Calculated properties

the reactant complex of the gas-phase protolysis Rh(EtCp)(chd) + HCOOH → Rh(HCOO)(chd) + EtCpH, singlet; EtCpH: 1-ethylcyclopentadiene, chd: 1,3-cyclohexadiene / r2SCAN-D4//ωB97X-D3(BJ) (remark: not checked against measurements) / enthalpy at 298 K with respect to the infinitely separated reactants: -33.0 kJ mol⁻¹
amorphous InGaZnO4, Zn atom (neighbours O at 1.94, 1.98, 2.14 and 2.19 Å; nearest metal Ga at 2.70 Å; 6.2 Å from the defect) at an O vacancy holding one H (charge 0; as H on metal; the missing O was bonded to 1 In, 2 Ga and 1 Zn; nearest metals Ga at 1.8 Å, Zn at 2.1 Å, In at 2.3 Å, Ga at 2.4 Å and In at 3.3 Å) / DFT-r2SCAN (remark: a learned potential made the glass; it may ionize in a larger cell; this form is never the stable one in HSE06) / atomic s spin population ρs in the PAW sphere: 0.031 electrons / p contribution to the atom's net spin in its projector augmented-wave (PAW) sphere: 0.028 electrons / local d spin magnetization in the PAW sphere: 0.010 electrons
amorphous HfO2 with 6.7 OH per nm², recoil ejection of Hf(OH) from the surface, kick along the outward normal to the group Hf(OH) as a whole, which has 5 Hf-O bonds to the surface and whose Hf lies 3.64 Å below the highest atom, 1.19 nm² cell at 0 K / r2SCAN molecular dynamics (remark: not checked against measurements; it probably comes clear as an ion, and the cost of making it neutral is counted; may be off, as the trajectory didn't conserve energy well; a learned potential made the glass) / estimated final outward KE of escaped HfO(OH)3 following a recoil of 21.96 eV: 1.30 eV
(CH3)3CNH2* → CH3C(CH2)(CH3)NH2* + H* on Mo(110) already carrying 10.7 × 10¹⁴ F adatoms/cm², 1.12 nm² surface supercell / harmonic transition-state theory on r2SCAN+rVV10//rev-vdW-DF2 (remark: the same calculation in rev-vdW-DF2 missed its lab check on clean surfaces' barriers; the layer has a lower arrangement that the search missed; the layer rearranges into a higher form than its reference, and a lower one may exist; any barrier to entering the layer is left out; may be too fast, as any rise to the separated fragments isn't counted) / log₁₀ of the reaction probability per gas-surface collision at 300 °C, without blocking by the layer: 0.0